First-principles data

[DFT-PBEsol] TeSe3O8 in #6 (remark: doubtful: it includes the strain energy of another functional's geometry): SeO2–TeO2 mixing energy (Pmc21 endmembers as reference) = -0.175 meV per atom